| crystal | theory | result |
|---|---|---|
| HfN/HfO₂(2.1 nm)/SiO₂(0.5 nm) MOS structure whose oxygen and contact planes respectively contain 3 N and 4 Mo | DFT-PBEsol | interfacial separation energy 7.22 J/m² |
| TiC electrode on a HfO₂/SiO₂ gate dielectric (2.9 nm/0.4 nm) with oxygen, contact and second planes containing respectively 3 nitrogen, 4 gallium and 3 boron | PBEsol rigid separation | interfacial separation energy 4.75 J/m² |
| NiSi2 on Si, type A, doped to 2.5 × 10²⁰ cm⁻³ | DFT-PBEsol | interfacial separation energy 2.60 J/m²; penetration of EF into the bands of the slab 0.00 eV |
| TiN gate on the HfO₂/SiO₂ dielectric bilayer (2.75 nm/0.4 nm) with 3 O-plane and 4 contact-plane sites unoccupied and a cap plane containing 1 aluminum and 1 scandium atoms | DFT-PBEsol | interfacial separation energy 8.33 J/m² |
| type-B CoSi₂/Si interface with 1/3 ML B in plane 1 and a doping concentration of 2 × 10²⁰ cm⁻³ | DFT-PBE | interfacial separation energy 2.65 J/m² |